{"formula": "clean Si(001)-(2×1) terraces separated by rebonded SB steps", "case": "reaction Si2H6(g) → Si2H5* + H* (dissociative adsorption) at the two atoms of the upper terrace's last dimer (bare Si and bare Si), cell cross-section 4.73 nm² parallel to the surface", "xc": "transition-state theory on r²SCAN+rVV10", "remark": "this method missed its lab check on barriers; the steps were kept buckled, though a level form with spins is lower in some methods", "lg(r/s⁻¹) per free surface site, gas → TS, 1 Torr, 400 °C": 3.2, "lg(r/s⁻¹) per free surface site, gas → TS, 1 Torr, 600 °C": 2.8, "lg(r/s⁻¹) per free surface site, gas → TS, 1 Torr, 800 °C": 2.7, "lg(r/s⁻¹) per free surface site, gas → TS, 1 Torr, 1000 °C": 2.6, "log10(k/s⁻¹) from the adsorbed state at 400 °C": 9.2, "log10(k/s⁻¹) from the adsorbed state at 600 °C": 9.8}
{"formula": "F-covered amorphous SiO2 (4.1 F atoms/nm²)", "case": "ligand transfer F* + Hacac → acac* + HF, which hands acac to a top Si atom (originally bonded to 3 O and 1 F), simulation cell with a 1.45 nm² cross-section parallel to the surface", "xc": "transition-state theory on r²SCAN+rVV10", "remark": "this method missed its lab check on barriers; a higher saddle may lie on the way; one patch of a glass that a learned potential made", "log10 of the pseudo-first-order rate constant in s⁻¹ per free site, from the gas at 1 Torr and 150 °C": -5.2, "log10 of the pseudo-first-order rate constant in s⁻¹ per free site, from the gas at 1 Torr and 250 °C": -4.3, "log10 of the pseudo-first-order rate constant in s⁻¹ per free site, from the gas at 1 Torr and 350 °C": -3.7, "log10(k/s⁻¹) from the adsorbed state at 150 °C": -0.5, "log10(k/s⁻¹) from the adsorbed state at 250 °C": 1.8, "log10(k/s⁻¹) from the adsorbed state at 350 °C": 3.3}